Simulation summary

amorphous InGaZnO4 with 6.9 OH groups/nm², surface O atom (bonded to 2 H and Zn; donating an H bond to Cl, donating an H bond to O; 0.2 Å below the adsorbate-free surface's top heavy atom) beside reacted HCl (split into Cl (on In) and H (on O)), coverage 0.86 × 10¹⁴ cm⁻²
functional: r2SCAN ΔSCF on r2SCAN+rVV10 geometries
remark: its lab check passed, but had no case like this; one small patch, and a learned potential made the glass; the surface is metastable, as it has a lower form; other products may be lower
core-level O 1s binding energy (from the vacuum level of the adsorbate-free surface, calibrated to one measured line): 537.42 eV
core-level O 1s binding-energy shift (relative to the substrate's own line): 2.87 eV
initial-state part of the O 1s shift (relative to the substrate's own line): 0.91 eV
final-state (screening) part of the O 1s shift (relative to the substrate's own line): 1.96 eV

I atom transfer from adsorbed SiI4 to the Si-terminated (112) surface of tetragonal MoSi2, leaving SiI3*
functional: r2SCAN+rVV10//rev-vdW-DF2
remark: the same calculation in rev-vdW-DF2 missed its lab check; the saddle is mainly another motion than the bond's breaking
energy of the transition state relative to the gas-phase reactant: -1.21 eV